| compound | space group | system | method | ΔE relative to the P3 configuration [meV per atom] |
|---|---|---|---|---|
| GeSi3O8 | P312 | P312 order with 38% unlike pairs | DFT-PBEsol | -0.514 |